Calculated properties

Task: estimate the r²SCAN+rVV10 result for the band of the antisymmetric stretch of H bonded to Ge and Si (one mode per cell) at the reacting site after the step Cl* + H* → HCl(g) (with both atoms from the first of two neighbouring top atoms that aren't dimerised (SiH-Cl and GeH-H); each site atom also has an outer H) on Si(001)-(2×1):H surface (termination intact outside the sites involved) (2.4 nm² cell) (remark: not checked against measurements; the product may have lower forms).
Answer: out-of-plane IR intensity per cell 8.8 km/mol

Task: estimate the r²SCAN+rVV10//rev-vdW-DF2 result for solid Ce(C13H23)3 (C13H23 has SMILES C=C(C=C([CH2-])C(C)(C)C)C(C)(C)C) (molecular crystal, space group P-1, 2 formula units per primitive cell) (remark: the same calculation in rev-vdW-DF2 missed its lab check on differences between like compounds).
Answer: electronic sublimation energy (no vibrational corrections) 176.8 kJ mol⁻¹ and sublimation enthalpy at 298 K from the static energy with a −2RT correction 171.8 kJ mol⁻¹

Task: estimate the r²SCAN-D4//ωB97X-D3(BJ) result for the gas-phase formation of Ga(CH₃)₂(PH₂) and CH₄ from Ga(CH₃)₃ and PH₃ by protonolysis (remark: the same calculation in ωB97M-V missed its lab check on activation energies).
Answer: enthalpy of the singlet transition state relative to the separated reactants at 298 K 79.4 kJ mol⁻¹

Q: What does DFT (r2SCAN) give for Si-doped Zn₂SnO₄ (P₄₁₂₂) with 6.25% of the Sn sites substituted (7.7×10²⁰ cm⁻³) (periodic array of neutral dopants, at the undoped r2SCAN lattice, no spin-orbit coupling) (remark: the same calculation in HSE06 missed its lab check; other states lie between the host-like edges)?
A: The theoretical Δ(E_C − E_V) on doping for the host-like band edges is -0.002 eV.